{"formula": "SiO2(101) (α-cristobalite, 4.9 single silanols/nm²)", "case": "band of the O-H stretch of weakly hydrogen-bonded OH bonded to Si (the lower in wavenumber of 2 such; one mode per cell) at the reacting site before the step O-H* + Hf(MeCp)2Me(OMe) → O-Hf(MeCp)2Me* + MeOH, 1.6 nm² cell", "xc": "GGA-PBEsol", "mean length of the bonds involved in the stretch [angstrom]": 0.985}
{"formula": "otherwise H-passivated Si(001)-(2×1) surface", "case": "band of the Ge-Si stretch of SiH3 bonded to Ge (one mode per cell) at the reacting site after the step SiH3Cl(g) → SiH3* + Cl* (at neighbouring atoms of two dimers in one row (bare Ge and bare Ge)), 2.4 nm² cell", "xc": "r2SCAN+rVV10", "remark": "the product may have lower forms", "mean length of the bonds involved in the stretch [angstrom]": 2.377, "Cartesian force constant of the bonded pair projected onto the bond axis [eV/Å²]": 8.5}
{"formula": "β-Si3N4(0001) with 6.0 NH2 and 6.0 NH per nm²", "case": "band of the antisymmetric N-H stretch of NH2 bonded to Hf (one mode per cell) at the reacting site before the step N-Hf(NH2)(NEtMe)2* + NH3 → N-Hf(NH2)2(NEtMe)* + HNEtMe (earlier: Hf(NEtMe)4 binds at N-H and loses NEtMe as HNEtMe, then NH3 replaces the grafted group's NEtMe with NH2, releasing HNEtMe), 1.5 nm² cell", "xc": "GGA-PBEsol", "mean length of the bonds involved in the stretch [angstrom]": 1.023}
{"formula": "Si0.5Ge0.5(100)-(2×1), with one H on each dimer atom", "case": "band of the antisymmetric Si-C stretch of CH3 bonded to Si (mixed with the rock of CH3 bonded to Si; 2 modes per cell) at the reacting site after the step Si-H* + SiMe3(NMe2) → Si-SiMe3* + HNMe2, 1.2 nm² cell", "xc": "rev-vdW-DF2", "remark": "one random arrangement of the alloy; the product may have lower forms", "mean length of the bonds involved in the stretch [angstrom]": 1.885}
{"formula": "pristine Ir(111)", "case": "band of the symmetric Ir-C stretch of C bonded to three Ir and O (mixed with the skeletal bend at Ir bonded to C and 9 Ir; skeletal bend at Ir bonded to C, Co and 9 Ir; one mode per cell) at the reacting site after the step CoCp(CO)2 → Co(C5H5)(CO)* + CO*, 1.0 nm² cell", "xc": "rev-vdW-DF2", "remark": "the product may have lower forms", "mean length of the bonds involved in the stretch [angstrom]": 2.115}
{"formula": "hydroxylated hexagonal La2O3(0001) surface with 10.0 OH/nm²", "case": "band of the O-H stretch of hydrogen-bonded OH bonded to Hf and two La (one mode per cell) at the reacting site before the step O-H* + O-HfCl3* → (O)2HfCl2* + HCl (earlier: HfCl4 binds at O-H and loses Cl as HCl), 1.2 nm² cell", "xc": "rev-vdW-DF2", "remark": "one of several forms of this termination", "mean length of the bonds involved in the stretch [angstrom]": 0.986}
{"formula": "bare W(110)", "case": "band of the C-C stretch of CH bonded to two C and W (mixed with the bend of CH bonded to two C and W; the higher in wavenumber of 2 such; 2 modes per cell) at the reacting site after the step RuCp2 → Ru(C5H5)* + C5H5*, 1.1 nm² cell", "xc": "GGA-PBEsol", "remark": "the product may have lower forms", "mean length of the bonds involved in the stretch [angstrom]": 1.479}
{"formula": "bare Ru(0001)", "case": "band of the antisymmetric C-H stretch of CH3 bonded to N (2 modes per cell) at the reacting site before the step NMe2* → NMe* + CH3* (earlier: NMe2 is adsorbed alone), 1.0 nm² cell", "xc": "rev-vdW-DF2", "mean length of the bonds involved in the stretch [angstrom]": 1.107}
{"formula": "bare Mo(110)", "case": "band of the Mo-O stretch of O bonded to C and three Mo (mixed with the skeletal bend at Mo bonded to 10 Mo and O; the lower in wavenumber of 2 such; one mode per cell) at the reacting site before the step OMe* → O* + CH3* (earlier: OMe is adsorbed alone), 1.1 nm² cell", "xc": "rev-vdW-DF2", "mean length of the bonds involved in the stretch [angstrom]": 2.216}
{"formula": "amorphous InGaZnO4 with a surface OH density of 6.9 nm⁻²", "case": "band of the C-N stretch of NH bonded to C and Si (mixed with the rock of CH3 bonded to C; Si-N stretch of NH bonded to C and Si; one mode per cell) at the reacting site before the step O-SiH2(NHtBu)* + H2O → O-SiH2(OH)* + tBuNH2 (earlier: SiH2(NHtBu)2 binds at O-H and loses NHtBu as tBuNH2), 1.2 nm² cell", "xc": "GGA-PBEsol", "remark": "one small patch, and a learned potential made the glass", "mean length of the bonds involved in the stretch [angstrom]": 1.483}
{"formula": "OH/H-terminated AlN(10-10) (one OH on each surface Al, one H on each surface N)", "case": "band of the antisymmetric C-H stretch of CH3 bonded to N (the lower in wavenumber of 2 such; 5 modes per cell) at the reacting site after the step O-H* + Hf(NMe2)4 → O-Hf(NMe2)3* + HNMe2, 0.9 nm² cell", "xc": "GGA-PBEsol", "remark": "the product may have lower forms", "mean length of the bonds involved in the stretch [angstrom]": 1.115}
{"formula": "H-covered GaN(0001)", "case": "band of the Ga-H stretch of GaH bonded to three N (2 modes per cell) at the reacting site before the step H* + H* → H2(g) (at two neighbouring top atoms (Ga-H and Ga-H); with H on three top atoms in four), 1.0 nm² cell", "xc": "r2SCAN+rVV10", "mean length of the bonds involved in the stretch [angstrom]": 1.549, "Cartesian force constant of the bonded pair projected onto the bond axis [eV/Å²]": 13.1}
{"formula": "m-HfO2(-111) surface without adsorbates", "case": "band of the Hf-F stretch of F bonded to Hf and Mo (mixed with the Hf-F stretch of F bonded to two Hf; the 3rd highest in wavenumber of 3 such; one mode per cell) at the reacting site after the step MoF6 → MoF5* + F*, 1.3 nm² cell", "xc": "r2SCAN+rVV10", "remark": "other bonds also changed, which the equation doesn't show; the product may have lower forms", "mean length of the bonds involved in the stretch [angstrom]": 2.081, "Cartesian force constant of the bonded pair projected onto the bond axis [eV/Å²]": 8.1}
{"formula": "surface-hydroxylated α-Al2O3(0001) with bridge-bonded OH at an areal density of 15.3 nm⁻²", "case": "band of the antisymmetric Al-O stretch of O bonded to two Al and Hf (mixed with the skeletal bend at Al bonded to six O; antisymmetric Al-O stretch of OH bonded to two Al; one mode per cell) at the reacting site after the step O-H* + Hf(OMe)4 → O-Hf(OMe)3* + MeOH, 1.4 nm² cell", "xc": "GGA-PBEsol", "remark": "the product may have lower forms", "mean length of the bonds involved in the stretch [angstrom]": 1.839}
{"formula": "4H-SiC(0001) surface with each topmost Si atom terminated by one OH group", "case": "band of the Si-O stretch of OH bonded to Mo and Si (2 modes per cell) at the reacting site after the step O-H* + MoO2Cl2 → O-MoO2Cl* + HCl, 1.0 nm² cell", "xc": "GGA-PBEsol", "remark": "an idealized termination; the product may have lower forms", "mean length of the bonds involved in the stretch [angstrom]": 1.688}